clean monoclinic ZrO2(-111) surface, surface Zr atom (bonded to 5 O, and to O of the adsorbate; 1.0 Å below the adsorbate-free surface's top heavy atom) beside intact adsorbed acetone, adsorbed at an areal density of 0.75/nm² by r2SCAN+rVV10 (remark: a bond of the surface opens) → shortest bond length Zr-O 2.07 Å, longest bond length Zr-O 2.26 Å, bond length Zr-O (to the adsorbate) 1.98 Å